Compound & Case & Theory & Remark & Result \\
\hline
formation of NiH(CH$_3$)(PF$_3$)$_3$ from Ni(PF$_3$)$_3$ and CH$_4$ by gas-phase oxidative addition & - & ωB97M-V on a saddle from the learned potential OrbMol-v2 & not checked against measurements; DFT didn't confirm this saddle & transition-state electronic energy relative to the separated reactants (singlet path) 116.9 kJ/mol \\
Co(CH$_2$CHCH$_2$)(CO)$_3$ + Al(CH$_3$)$_3$ → Co(CH$_3$)(CO)$_3$ + Al(CH$_2$CHCH$_2$)(CH$_3$)$_2$ (gas-phase ligand exchange) & - & r2SCAN-D4 on a saddle from the learned potential OrbMol-v2 & not checked against measurements; DFT didn't confirm this saddle & transition-state electronic energy relative to the separated reactants (singlet path, step 1 of 2) 68.7 kJ/mol \\
the gas-phase protolysis RhF6 + (CH3)2NNH2 → Rh(CH3N(CH3)NH)F5 + HF & - & PBE0-D3(BJ) on a saddle from the learned potential OrbMol-v2 & not checked against measurements; DFT didn't confirm this saddle & transition-state electronic energy relative to the separated reactants (quartet path) -206.4 kJ/mol \\
RhH$_2$Cl + BH$_3$ → RhH$_3$ + BH$_2$Cl (gas-phase ligand exchange) & - & PBE0-D3(BJ) on a saddle from the learned potential OrbMol-v2 & not checked against measurements; DFT didn't confirm this saddle & transition-state electronic energy relative to the separated reactants (singlet path) -122.9 kJ/mol \\
abstraction reaction SiH$_2$Cl$_2$ + F → SiHCl$_2$ + HF in the gas phase & - & PBE0-D3(BJ) on a saddle from the learned potential OrbMol-v2 & not checked against measurements; DFT didn't confirm this saddle & transition-state electronic energy relative to the separated reactants (doublet path) -3.9 kJ/mol \\
gas-phase ligand exchange Cu(P(CH3)3)(acac) + Si2H6 → CuH(P(CH3)3) + CH3C(O)CHC(CH3)OSiH2SiH3 & acac: acetylacetonate & r2SCAN-D4 on a saddle from the learned potential OrbMol-v2 & not checked against measurements; DFT didn't confirm this saddle & transition-state electronic energy relative to the separated reactants (singlet path) 70.3 kJ/mol \\
Al(C$_2$H$_5$)$_2$(CH$_3$) + Zn(C$_2$H$_5$)$_2$ → Al(C$_2$H$_5$)$_3$ + Zn(C$_2$H$_5$)(CH$_3$) (gas-phase ligand exchange) & - & PBE0-D3(BJ) on a saddle from the learned potential OrbMol-v2 & not checked against measurements; DFT didn't confirm this saddle & transition-state electronic energy relative to the separated reactants (singlet path) -64.6 kJ/mol \\
formation of CoHCl$_2$I from CoCl$_2$ and HI by gas-phase oxidative addition & - & r2SCAN-D4 on a saddle from the learned potential OrbMol-v2 & not checked against measurements; DFT didn't confirm this saddle & transition-state electronic energy relative to the separated reactants (quartet path) 72.2 kJ/mol \\
the gas-phase silylation CrO2Cl2 + SiHCl3 → CrO2(SiCl3)Cl + HCl & - & ωB97M-V on a saddle from the learned potential OrbMol-v2 & not checked against measurements; DFT didn't confirm this saddle & transition-state electronic energy relative to the separated reactants (singlet path) 155.9 kJ/mol \\
gas-phase protolysis NbH3Cp2 + HI → NbH3CpI + CpH & - & PBE0-D3(BJ) on a saddle from the learned potential OrbMol-v2 & not checked against measurements; DFT didn't confirm this saddle & transition-state electronic energy relative to the separated reactants (singlet path, step 1 of 2) 86.8 kJ/mol \\
the gas-phase abstraction NbH3Cp2 + O → NbH2Cp2 + OH & - & ωB97M-V on a saddle from the learned potential OrbMol-v2 & not checked against measurements; DFT didn't confirm this saddle & transition-state electronic energy relative to the separated reactants (triplet path) -6.3 kJ/mol \\
formation of CoH(OH)Cl$_2$ from CoCl$_2$ and H$_2$O by gas-phase oxidative addition & - & ωB97M-V on a saddle from the learned potential OrbMol-v2 & not checked against measurements; DFT didn't confirm this saddle & transition-state electronic energy relative to the separated reactants (quartet path) 259.5 kJ/mol \\
the gas-phase abstraction GeH4 + F → GeH3 + HF & - & r2SCAN-D4 on a saddle from the learned potential OrbMol-v2 & not checked against measurements; DFT didn't confirm this saddle & transition-state electronic energy relative to the separated reactants (doublet path) -6.7 kJ/mol \\